cubic Mn1 O6 Sr2 Zr1 (space group Fm3̄m) / mBJ (remark: not the ground state) / magnetization M 0.30 μ_B/atom
cubic NpP (neptunium monophosphide) (space group Pm3̄m) / LDA+SOC / magnetization M 1.57 μ_B/atom
tetragonal Co4 Hf5 Pd1 (space group P4/mmm) / r²SCAN / magnetization M 0.39 μ_B/atom
Fe4Pt3Pd2 (space group C2/m), (001) surface, 23.0 Å film / GGA-PBEsol / magnetization M 1.53 μ_B/atom
tetragonal Co1 Ir2 Mn1 (space group I4̄m2), (100) face, slab thickness = 3.6 Å / r²SCAN / magnetization M 1.58 μ_B/atom
YMn2PN (space group Cmcm) / HSE / magnetization M 1.40 μ_B/atom
Co2Te2ClBr (space group Pmm2) / r²SCAN+rVV10 / magnetization M 0.04 μ_B/atom
monoclinic Mn3 Na1 O6 (space group C2/m), (100) face, slab thickness = 9.4 Å / GGA-PBEsol / magnetization M 0.90 μ_B/atom
CoNi (space group P-6m2), (11-20) surface, 6.1 Å film / GGA-PBEsol / magnetization M 1.27 μ_B/atom
Mn2Ti3O8 (space group C2/m) / r²SCAN (remark: not the ground state) / magnetization M 0.77 μ_B/atom
monoclinic Fe2 Mn1 Ni3 (space group C2/m), (100) face, slab thickness = 3.7 Å / r²SCAN+rVV10 / magnetization M 2.12 μ_B/atom
K2NiF4-type potassium tetrafluorocobaltate(II) (space group I4/mmm) / MS-B86bl / magnetization M 0.43 μ_B/atom
trigonal Br6 Cs1 Mn1 Y1 (space group P312) / r²SCAN / magnetization M 0.56 μ_B/atom
full-Heusler TiMn₂Ge (space group Fm3̄m) / GGA-PBEsol / magnetization M 0.49 μ_B/atom
tetragonal Co5 Si1 (space group P4/mmm), (110) face, slab thickness = 5.4 Å / r²SCAN / magnetization M 1.28 μ_B/atom
tetragonal Co8 Mo1 (space group I4/mmm), (001) face, slab thickness = 7.0 Å / r²SCAN (remark: doubtful) / magnetization M 1.47 μ_B/atom